r²SCAN run on tetragonal In₂Mg₂Sr (space group #139) finished: bulk modulus K = 39 GPa